Calculated properties

| crystal | symmetry | case | functional | result |
|---|---|---|---|---|
| Mg2(BO3)F | Pnma, No. 62 | - | DFT (r2SCAN) | elongation of the crystal's equilibrium form 1.27; equilibrium morphology flatness 1.429; Wulff area ratio A_{hkl}/A_total for the dominant form 60 %; average surface energy γ_avg of the Wulff particle 1.00 J/m2; formation energy ΔE_f for a 5 nm crystallite -3.015 eV/atom; Wadell sphericity of the Wulff polyhedron 0.84 |
| tellurantimony (Sb2Te3) | - | - | r2SCAN+D4 | energy barrier for interlayer sliding 2.29 meV Å⁻²; interlayer slip barrier (harder-to-shear interface if there are two) 2.29 meV Å⁻² |
| spiroffite (Mn2Te3O8) | - | (001) facet | DFT (r2SCAN) | surface energy γ 0.4 J/m2 |
| full-Heusler Co2MnSn | - | B interstitial | DFT (r2SCAN) | V(host + one B atom) − V(host) 14.8 Å³; net spin moment change of the simulation cell after inserting one boron atom 1.84 Bohr magnetons |
| ordered CdTe0.5S0.5 | I-42d, No. 122 | - | r2SCAN+rVV10 | crystal density 5.42 g/cm3; energy relative to competing phases 19 meV/atom; cohesion energy 2.69 eV/atom |
| NiAs-type CuSn | - | (10-10) facet | DFT (r2SCAN) | molecular H2O adsorption energy (DFT, r2SCAN) -0.20 eV |
| half-Heusler TaRuSb | - | - | an optimally tuned hybrid (PBE-based) | tuned short-range Hartree–Fock exchange fraction 5.5 %; ⟨r²⟩ − ⟨r⟩² of the Wannier function used for tuning 2.90 Å² |
| AgGa5S8 | P-42m, No. 111 | - | hybrid DFT (HSE06) | computed E_g (direct) 2.58 eV; computed band gap including spin-orbit coupling 2.32 eV; crystal density 3.82 g/cm3; energy relative to competing phases 5 meV/atom |